Calculated properties

Mg₃Zn₃S₄Se₂ [#156]
functional: TASK
hole mass (harmonic mean over directions): 0.535 m_e

CF₄ [#36], P = 3 GPa
functional: r²SCAN+rVV10
remark: doubtful
hole mass (harmonic mean over directions): 5.730 m_e

Ca2HfS4 [Pbam]
functional: LDA
hole mass (harmonic mean over directions): 0.653 m_e

SrHgS₂O₈ [#148]
functional: r²SCAN+rVV10
remark: doubtful
hole mass (harmonic mean over directions): 2.512 m_e

AgGaS2 [P3m1], -3% uniaxial strain along [11-20]
functional: LDA
hole mass (harmonic mean over directions): 0.609 m_e
energy relative to the unstrained cell: 5.630 meV/atom
uniaxial stress, positive in tension: -1.307 GPa

triclinic rubrene (C₄₂H₂₈)
functional: rVV10
remark: doubtful: the cell isn't fully relaxed
hole mass (harmonic mean over directions): 2.311 m_e

thortveitite (Sc₂Si₂O₇), P = 3 GPa
functional: vdW-DF-cx
hole mass (harmonic mean over directions): 2.829 m_e

MgZn₃O₄ [#26], applied [010]–[001] shear of +4.5%
functional: GGA-PBEsol
hole mass (harmonic mean over directions): 0.756 m_e
energy relative to the unstrained cell: 2.869 meV/atom
shear stress: 1.723 GPa

Ba₂BiAsO₂Te₃ [#8]
functional: GGA-PBEsol
hole mass (harmonic mean over directions): 0.299 m_e

cubic KCdF₃, using the RbCdF₃ cell parameters
functional: PBEsol+D3(BJ)
remark: doubtful
hole mass (harmonic mean over directions): 0.961 m_e

MgCl₂, two-dimensional crystal, under an in-plane biaxial strain of -0.5%
functional: r²SCAN
hole mass (harmonic mean over directions): 0.953 m_e
energy relative to the unstrained cell: 0.504 meV/atom
mean in-plane stress, positive in tension: -0.279 N/m

MgLa₂Te₄ [#166]
functional: optPBE-vdW
hole mass (harmonic mean over directions): 0.880 m_e
shear modulus (Hill average): 11.19 GPa
Young's modulus (Hill average): 28.92 GPa
elastic constant C11: 49.85 GPa
elastic constant C12: 18.09 GPa

dolomite CaMgC₂O₆, uniaxial strain ∥ [112̄0]: +1.6%
functional: GGA-PBEsol
remark: doubtful: two programs disagree under PBEsol
hole mass (harmonic mean over directions): 3.968 m_e

Rb₂TaSBr₅ [#107]
functional: TPSS
remark: doubtful
hole mass (harmonic mean over directions): 1.456 m_e

RbBrCl₂ [#166], +2% biaxial strain in (0001), no Poisson relaxation
functional: rSCAN
remark: doubtful
hole mass (harmonic mean over directions): 2.468 m_e

zinc-blende InP [#216], applied [001]–[110] shear of +2.25%
functional: GLLB-SC
hole mass (harmonic mean over directions): 0.190 m_e
experiment: unstrained InP (sphalerite, F-43m): hole mass 0.4 m_e

CsCrTeO₆ [#149], P = 5 GPa
functional: r²SCAN
remark: doubtful
hole mass (harmonic mean over directions): 3.304 m_e

Ba₂WO₅ [#62], applied [001]–[100] shear of +2.25%
functional: r²SCAN
remark: doubtful
hole mass (harmonic mean over directions): 5.524 m_e

brookite TiO2 [Pbca], +2.25% shear strain between [010] and [001]
functional: SCAN
hole mass (harmonic mean over directions): 1.524 m_e
experiment: unstrained TiO2 (anatase, I41/amd): hole mass 0.8 m_e

Y₂InAlN₄ [#12]
functional: r²SCAN
hole mass (harmonic mean over directions): 0.720 m_e
shear modulus (Hill average): 88.22 GPa
Young's modulus (Hill average): 228.2 GPa
Poisson's ratio (Hill average): 0.293
longitudinal speed of sound in a polycrystal: 6.965 km/s

NaClF₆ [#166]
functional: GGA-PBEsol
hole mass (harmonic mean over directions): 4.041 m_e

Sr₃CaO₄ [#221]
functional: r²SCAN
hole mass (harmonic mean over directions): 0.928 m_e

LiCN [Pnma]
functional: GGA-PBEsol
remark: doubtful
hole mass (harmonic mean over directions): 6.157 m_e
Poisson's ratio (Hill average): 0.292
longitudinal speed of sound in a polycrystal: 3.563 km/s

C₂F₃N [#14], P = 1.5 GPa
functional: GAM
remark: doubtful
hole mass (harmonic mean over directions): 5.791 m_e